First-principles data

compound  space group  system  method  remark  result
fcc Cu Σ13 (320)[001] symmetric tilt grain boundary containing H  -  0.69 nm² per solute atom  PBEsol  only its sign in r2SCAN was checked against measurements  Rice-Wang change in the work of separation per solute atom (negative if embrittling) (solute at its most stable site on either fracture surface) -0.39 eV
indium nitride InN  -  interstitial Ru  r2SCAN with HSE06 band edges  a lower state may be missing; a further charge may be stable; this method missed its lab check  lowest stable charge 0.00 e
wurtzite-type Al₀.₇₅Sc₀.₂₅N with yttrium substituted on 8.33% of the cation sites  -  (0001) thin film, in-plane biaxial strain +2%, one Al₃₂Sc₁₂Y₄N₄₈ quasirandom supercell, homogeneous ferroelectric switching along the path through the planar h-BN-like configuration  PBEsol  -  spontaneous polarization (half the charge switched along c) 92.2 μC/cm²
a-InGaZnO₄ (low density, 5.24 g/cc)  -  O atom (bonded to 2 In and 1 Ga; 3.99 Å from the defect) at interstitial H (charge -1; as H on metal; nearest metals In at 1.8 Å, Zn at 2.7 Å, Zn at 2.7 Å, Ga at 2.9 Å and Ga at 3.3 Å)  r2SCAN  not checked against measurements; a learned potential made the glass; usually not the lowest form at this charge; without the cell's charged background, about 0.2 eV higher per unit of positive charge; with the core hole its sign may differ  initial-state O 1s binding-energy shift (relative to its element's mean in the defect-free film) -0.36 eV; initial-state O 1s binding-energy shift (relative to the same atom without the defect) 0.01 eV
ionizing electron–PtCl₂(CO) collision producing PtCl₂ + CO⁺ + 2e in the gas phase  -  -  CCSD(T)//ωB97X-D3(BJ)  not checked against measurements  thermochemical threshold energy at 0 K 15.57 eV
ligand redistribution TaF₅(g) + Si₂H₆(g) → TaHF₄(g) + SiH₃SiH₂F(g)  -  -  transition-state theory with Eckart tunneling on ωB97M-V//ωB97X-D3(BJ)  not checked against measurements  log10 of the reaction probability per collision (100 °C, high-pressure limit) -14.1; log10 of the reaction probability per collision (200 °C, high-pressure limit) -12.1; log10 of the reaction probability per collision (300 °C, high-pressure limit) -10.8; log10 of the reaction probability per collision (400 °C, high-pressure limit) -9.9
tetragonal (P42/nmc) ZrO₂ doped with V on 12.5% of the cation sites and charge-compensating vacancies on 3.12% of the cation sites  -  cell and ions relaxed to zero stress, single Zr₂₇V₄O₆₄ SQS cell  LDA  not checked against measurements; the tetragonal cell is distorted, and is tetragonal only on average  shortest edge of the pseudocubic cell 5.019 Å; middle edge of the pseudocubic cell 5.021 Å; longest edge of the pseudocubic cell 5.180 Å
O vacancy with added S near the amorphous Al₂O₃/amorphous InGaZnO₄ interface  -  depth in a-InGaZnO₄ = 0.2 Å, relative to interface 1  HSE06  one site in one model; this method missed its lab check  isotropic S-33 hyperfine coupling of the atom with the most spin (charge state +1) 163.0 MHz
intermetallic Y₅Pt₃  P6₃/mcm  at the r2SCAN equilibrium geometry  r2SCAN+SOC + Boltzmann transport with a constant mean free path  the same calculation in r2SCAN missed its lab check; the mean Hall coefficient's sign depends on the scattering that is assumed; so anisotropic that a polycrystal's value can lie far from the mean  ordinary weak-field Hall coefficient at 295 K (negative if electron-like) (field along a) 2.16 ×10⁻¹⁰ m³/C; ordinary weak-field Hall coefficient at 295 K (negative if electron-like) (field along c) -13.0 ×10⁻¹⁰ m³/C; ordinary weak-field Hall coefficient at 295 K (negative if electron-like) (averaged over directions) -2.89 ×10⁻¹⁰ m³/C
SrPdCd2  Cmcm  r2SCAN structure, axes a < c < b  LAK + Boltzmann transport with a constant relaxation time  the same calculation in r2SCAN missed its lab check on Hall coefficients for a constant mean free path; the mean Hall coefficient's sign depends on the scattering that is assumed; so anisotropic that a polycrystal's value can lie far from the mean  ordinary weak-field Hall coefficient at 295 K (negative if electron-like) (field along a) -0.991 ×10⁻¹⁰ m³/C; ordinary weak-field Hall coefficient at 295 K (negative if electron-like) (field along b) 1.39 ×10⁻¹⁰ m³/C; ordinary weak-field Hall coefficient at 295 K (negative if electron-like) (field along c) 2.61 ×10⁻¹⁰ m³/C; ordinary weak-field Hall coefficient at 295 K (negative if electron-like) (averaged over directions) 1.00 ×10⁻¹⁰ m³/C
intermetallic Y₄RuCd  F4̄3m  at the r2SCAN equilibrium geometry  HSE06 + Boltzmann transport with a constant mean free path  not checked against measurements  transverse orbital magnetoresistance Δρ/ρ (averaged over three axes, with field times mean free path at 100 T nm) 6.7 %; transverse orbital magnetoresistance Δρ/ρ (averaged over three axes, with field times mean free path at 1000 T nm) 200 %; longitudinal orbital magnetoresistance Δρ/ρ (averaged over three axes, with field times mean free path at 100 T nm) 2.4 %; longitudinal orbital magnetoresistance Δρ/ρ (averaged over three axes, with field times mean free path at 1000 T nm) 22 %
cubic BN  -  B-site vacancy next to a N-site vacancy, charge +2, spin 1, about C3v symmetry, nucleus: B with 4 N at 1.52 to 1.58 Å, 1.52 Å from the atom with the most spin, mean of 6 alike  DD-PBE0 on HSE06 geometries  the sign means little, as η is near 1  quadrupole coupling eQVzz/h of ¹¹B -0.54 MHz